Calculated properties

CuGePS (R3m), magnesium atom occupying a copper lattice site by r²SCAN with HSE06 band edges => transition level above valence band (+1/0) 0.62 eV, transition level below conduction band (+1/0) 0.03 eV